Formula; Space group; System; Theory; Remark; Result
the gas-phase dissociative ionization e⁻ + W(PH3) → W + PH3⁺ + 2 e⁻; -; -; PBE0-D3(BJ)//ωB97X-D3(BJ); "not checked against measurements; includes a large, rough spin-orbit shift; a ground state's spin is unsure; the neutral has a lower form"; thermochemical threshold energy at 0 K 10.40 eV
a-InGaZnO4 (cooling rate 270 K/ps); -; "Zn atom (neighbours O at 1.89, 1.91, 1.93 and 2.08 Å; nearest metal Ga at 2.78 Å; 4.06 Å from the defect) at an O vacancy (charge +1; the missing O was bonded to 2 In and 1 Ga; nearest metals Ga at 1.8 Å, In at 2.0 Å, In at 2.5 Å, Ga at 3.5 Å and In at 3.5 Å)"; LAK on r2SCAN geometries; "a learned potential made the glass; this form is never the stable one in HSE06"; "net s spin on the atom (in its PAW sphere) 0.002 electrons; net p spin on the atom (in its PAW sphere) 0.003 electrons; net d spin on the atom (in its PAW sphere) 0.002 electrons"
Mo (molybdenum); Im-3m, no. 229; substitutional Ga; PBEsol + defect scattering theory; -; residual resistivity in the dilute limit 5.58 μΩ cm per at.%
clean Si(001)-(2×1) with one subsurface Sn atom just below the reaction site; -; reaction PH3(g) → PH2* + H* (dissociative adsorption) at the two atoms of one dimer (bare Si and bare Si), surface supercell of 2.36 nm²; r2SCAN+rVV10; "not checked against measurements; the adsorbed state is at another site"; adsorption energy before reaction (negative if bound) -1.31 eV
α-cristobalite SiO2(101) with 4.9 single silanols per nm²; -; band of the O-H stretch of weakly hydrogen-bonded OH bonded to Si (one mode per cell) at the reacting site before the step O-H* + Hf(NEtMe)4 → O-Hf(NEtMe)3* + HNEtMe, 1.6 nm² cell; rev-vdW-DF2; -; mean length of the stretching bonds 0.981 Å
amorphous In-Ga-Zn oxide (In:Ga:Zn = 1:4:1); -; "Ga atom (bonded to 4 O; 3.55 Å from the defect) at an O vacancy (charge +2; the missing O was bonded to 1 In and 2 Ga; nearest metals Ga at 1.7 Å, Ga at 2.1 Å, In at 2.8 Å, Zn at 3.0 Å and Ga at 3.4 Å)"; LAK on r2SCAN geometries; "such values missed their lab check; a learned potential made the glass"; quadrupole coupling C_Q of ⁷¹Ga 34.5 MHz
bare copper(111); -; "reaction HfCpCl3 → Hf(C5H5)Cl2* + Cl* (HfCpCl3 = trichloro(cyclopentadienyl)hafnium) at a full inhibitor layer of acetylacetone (enol) (bound by Hacac → C5H7O2* + ½ H2; 2.7 per nm²), less one molecule per cell,, 1.48 nm² supercell, gas pressure 10 Pa"; transition-state theory on optB88-vdW//r2SCAN+rVV10; "not checked against measurements; the inhibitors move aside, over an unknown barrier; the product can fall back, so it assumes a further step that takes 1 s; with estimated vibrations"; "log10 of the net rate per site in s⁻¹, ignoring competing reactions (150 °C) -3.7; log10 of the net rate per site in s⁻¹, ignoring competing reactions (250 °C) -5.6; log10 of the net rate per site in s⁻¹, ignoring competing reactions (350 °C) -6.9"
amorphous indium gallium zinc oxide with an atomic ratio of In:Ga:Zn = 3:1:2; -; "O atom (bonded to 3 In and 1 Ga; 2.44 Å from the defect) at interstitial H (charge -1; as H on metal; nearest metals Ga at 1.7 Å, In at 1.9 Å, Zn at 2.2 Å, Ga at 3.0 Å and In at 3.4 Å)"; LAK on r2SCAN geometries; "such values missed their lab check; a learned potential made the glass; the structure isn't a minimum in HSE06; usually not the lowest form at this charge"; quadrupole coupling C_Q of ¹⁷O -1.62 MHz
(110) surface of tungsten carrying 0.9 F per nm² on the terrace; -; etch step *WF2 + *F → WF3(g) (the W is an adatom, and takes F from the terrace), cell area 1.13 nm²; r2SCAN+rVV10; "not checked against measurements; a higher saddle may lie on the way; the open-shell product is less sure"; overall barrier (largest rise from any state to a later one, desorption included) 5.65 eV
CCHCHC* on O-precovered Ir(111), 5.8 O nm⁻²; -; A = 1.03 nm²; rev-vdW-DF2; -; "net Bader charge on the adsorbate -0.59 e; work function change on adsorption -0.64 eV; highest harmonic wavenumber of the adsorbate 3086 cm-1"
Nb (columbium); Im-3m, no. 229; self-supporting film (orientation (110), thickness 2.35 nm), 10-layer slab at 300 K, current in the [1-1-1] direction, from site projections within atomic spheres; r2SCAN; -; "share of the ballistic conductance (layer 1 from the top) 10.2 %; share of the ballistic conductance (layer 2 from the top) 8.1 %; share of the ballistic conductance (layer 3 from the top) 10.3 %; share of the ballistic conductance (layer 4 from the top) 10.5 %; share of the ballistic conductance (layer 5 from the top) 10.8 %"
antipolar orthorhombic (Pbca) ZrO2 with Si on 12.5% of the cation sites, with the dopants filling adjacent cation planes in turn, normal to the polar phase's a axis; -; stress-free, Zr28Si4O64 cell; HSE06 on r2SCAN+rVV10 geometries; not checked against measurements; "highest filled level relative to the polar Pca21 phase's (aligned at the anions) 0.08 eV; lowest empty level relative to the polar Pca21 phase's (aligned at the anions) -0.13 eV"